Calculated properties

compound & space group & system & measured & functional & remark & result \\
\hline
(3 1 1)-oriented alpha-Cr surface & - & 6.4 Å thick layer & Cr (Im-3m): mean surface energy 2.3 J/m² (solid-vapor, at the melting point) & HSE06 & doubtful: it includes the strain energy of another functional's geometry & surface formation energy 4.13 J m-2 \\
O3Sn2 & C2/m, No. 12 & neutral vacancy on the O sublattice (V_O) (site 1 of 3), 30-atom host supercell & - & HSE06+D3(BJ) & - & calculated max. energy gap near EF 1.335 eV; calculated energy gap between occupied and unoccupied states 1.335 eV \\